Simulation summary

* HfTa2Te6 (space group C2/m), sheet, 1 layer: optPBE-vdW formation energy per atom -0.4 eV/atom
* KAlSe₂ (space group C2/c): PET-OMat-S (machine-learned potential) formation energy per atom -1.1 eV/atom
* V₃WRh₈ (space group C2/m): PET-MAD-S 1.6 (machine-learned potential) formation energy per atom -0.3 eV/atom
* As₂SSe₂ (space group R3̄m): LDA (remark: doubtful: it includes the strain energy of another functional's geometry) formation energy per atom -0.2 eV/atom
* Sc₄RuCu₂Ga (space group R3̄m): PBEsol formation energy per atom -0.5 eV/atom
* NbAs₂ (space group C2/m): rev-vdW-DF2 (remark: doubtful: it includes the strain energy of another functional's geometry) formation energy per atom -0.5 eV/atom
* Sn2Ge7Si3 (space group Cm): PET-OMAD-S (machine-learned potential) formation energy per atom 0.1 eV/atom
* RuRh₃ (space group Pm3̄m): mBEEF (remark: doubtful: it includes the strain energy of another functional's geometry) formation energy per atom 0.0 eV/atom
* KTlLiRhF6 (space group F-43m): MS-B86bl formation energy per atom -2.1 eV/atom
* TaPt₂S₃Se₃ (space group Cm), sheet, layer count 1: rev-vdW-DF2 formation energy per atom -0.5 eV/atom
* CdBe₂Se₂S (space group Cc): r2SCAN formation energy per atom -0.9 eV/atom
* NaLi2Ba3SbBi2 (space group Amm2): BEEF-vdW formation energy per atom -0.8 eV/atom
* PdNi₂Sn₄ (space group R3̄m): r2SCAN formation energy per atom -0.3 eV/atom
* CuAgAu₂Ga₄O₈ (space group C2/m): PBEsol formation energy per atom -1.3 eV/atom
* Mg2RhSi (space group P63/mmc): rev-vdW-DF2 (remark: doubtful: it includes the strain energy of another functional's geometry) formation energy per atom -0.4 eV/atom
* GaScO₃ (space group R3c): MACE-MPA-0 (machine-learned potential) formation energy per atom -2.8 eV/atom
* Zr₃TaSi₂ (space group Fmm2): r2SCAN formation energy per atom -0.8 eV/atom
* Ni₅AlSeS (space group Cmcm): SevenNet-l3i5 (machine-learned potential) (remark: doubtful: it includes the strain energy of another functional's geometry) formation energy per atom -0.4 eV/atom
* SnPb6GeSe8 (space group Cm): LDA (remark: doubtful: it includes the strain energy of another functional's geometry) formation energy per atom -0.3 eV/atom
* CrRu3Al2 (space group Cmmm): OFR2 formation energy per atom -0.5 eV/atom
* Zr3MoC2N2 (space group Cm): r2SCAN formation energy per atom -1.2 eV/atom
* Sc₄Cu₃Ag₃ (space group Amm2): SG4 formation energy per atom -0.2 eV/atom
* Al₃InN₄ (space group Pm3̄m): SevenNet-0 (machine-learned potential) formation energy per atom -0.6 eV/atom
* RbK2Cl3 (space group Immm): PET-MAD-S 1.6 (machine-learned potential) formation energy per atom -2.3 eV/atom